First-principles data

Compound & Symmetry & Case & Functional & Remark & Result \\
\hline
2H-MoS$_2$ & #194 & carbon–tungsten defect pair (C$_{S}$–W$_{Mo}$), 2H polytype, at the measured lattice, charge 0, atom: W with 1 C at 2.02 Å and 5 S at 2.40 to 2.44 Å, part of the defect & r2SCAN ΔSCF & such values missed their lab check, which had only other elements & ΔE$_B$(W 4f) relative to W_Mo (q = 0) -0.17 eV; W 4f initial-state CLS vs. W_Mo (q = 0) -0.20 eV; W 4f XPS shift due to final-state effects (referenced to tungsten substituting for molybdenum in the 0 charge state) 0.03 eV \\
amorphous Al2O3 between W(110) electrodes with 6.2 more O per nm² & - & W atom (bonded to 1 H at 1.76 Å and 10 W at 2.62 to 3.21 Å; bonded to the added H; in the electrode's outer plane) at H on O's site (1.5 Å into the amorphous Al2O3 from the electrode's outer plane) in a stack & LAK ΔSCF on r2SCAN geometries & atoms' shifts narrowly missed their lab check; one small model of the interface; the stack has a lower, rebuilt form; includes a wider rearrangement of the stack; atoms move off their sites & W 4f core-level shift relative to the same atom in the defect-free structure -0.53 eV \\